First-principles data

Fe on Ni's site in B2 NiAl in Pm-3m was studied in RPBE (remark: not checked against measurements), where its elastic dipole P, with Pij = P δij (positive for expansion of the host) equals -0.1 eV.